Simulation summary

We ran RPA+ on r2SCAN's orbitals on Au migration by the interstitial mechanism in ZnS (zinc-blende, charge +1) (remark: this method missed its lab check) and found that its migration barrier in all three dimensions is 0.63 eV.
We ran r2SCAN with HSE06 band edges on interstitial Si in ZrSiO4 [I41/amd] (in the growth that favours it most) and found that its E_f(q = -2, E_F = E_VBM) is 18.23 eV, its E_f(q = -3, E_F = E_VBM) is 24.32 eV and its E_f(q = -4, E_F = E_VBM) is 30.10 eV.
We ran r2SCAN with HSE06 band edges on the V_Ru defect in triclinic Mo2RuSe4 [P-1] (at the chemical potential limit most favorable to the defect) (remark: further charges may be stable) and found that its formation energy with the Fermi level at midgap is 2.62 eV.
When the (P_Te + V_Cd) complex in CdTe (cadmium telluride) is calculated with hybrid DFT (HSE06) (remark: P_Te–v_Cd(+3) can rearrange into a lower defect; P_Te–v_Cd can rearrange into a lower defect), the metastable (+3/+2) level relative to the valence band maximum is 0.53 eV and the metastable (+3/+2) level's depth below the conduction band minimum is 0.98 eV.
We ran hybrid DFT (HSE06) on the (0001) rhombohedral AlCOSc surface [R-3m] (terminated by a half layer of Sc, with O beneath, from the bulk band edges) and found that its CBM depth below vacuum is 1.58 eV.
When orthorhombic ZrI2 (zirconium diiodide) [Pmn21] is calculated with r2SCAN+rVV10, the electron affinity of the monolayer is 3.81 eV, the layer thickness d (between outermost atomic centres) is 4.40 Å, the strain ε of the layer when freed from the bulk is 0.0 %, the layer-to-layer distance in the crystal is 7.50 Å and the shortest interatomic distance between layers is 4.11 Å.
We ran DFT (r2SCAN) on Pb4ZrTi3O12 [I4mm] and found that its energy above hull (E_hull) is 17 meV/atom, its atomization energy per atom is 5.83 eV atom⁻¹, its mass density is 7.77 g/cm³ and its formation energy with SOC is -2.513 eV atom⁻¹.
We ran DFT (r2SCAN) on titanium dissolved at low concentration in β1-AlCu3 (remark: it replaces Cu; with a chemical potential of -0.06 eV for the replaced atom) and found that its enthalpy of solution from the pure element is -0.01 eV.